Calculated properties

rev-vdW-DF2 gives AgHg₂InSe₄ (space group I-42m) (-3% biaxial strain in the (001) plane) an E(ε) − E(0) of 5.479 meV atom⁻¹ and a mean in-plane stress σ∥ (positive = tensile) of -1.013 GPa.